Task: estimate the HSE06@PBE result for sphalerite (SZn) (+3% biaxial (001) strain at constant perpendicular cell length).
Answer: calculated VBM–CBM gap 3.02 eV
In experiments on unstrained SZn (zinc blende, F-43m), the band gap is 3.7 eV.

Task: estimate the HSE06@PBE result for C<sub>5</sub>Si<sub>3</sub> (space group #215).
Answer: calculated VBM–CBM gap 2.28 eV

Q: What does optB88-vdW give for Ti2CN (space group P4/mmm) (1 + 1 superlattice)?
A: The calculated VBM–CBM gap is 0.00 eV.

Task: estimate the PBE0@PBE result for hexagonal CdS (under biaxial strain of +1% in the (0001) plane).
Answer: calculated VBM–CBM gap 2.81 eV
Experiment gives unstrained CdS (P63mc) a band gap of 2.45 eV (298 K).